Computed values

Q: What does r2SCAN+rVV10 shifted to the HSE06 gap give for RbGeBr2Cl in P4/mmm?
A: The calculated onset above band gap is 0.04 eV, the onset of direct absorption at 10 per μm is 1.91 eV, the direct absorption at 589 nm is 13 per μm and the efficiency of an ideal solar cell 0.5 μm thick by direct absorption is 23.4 %.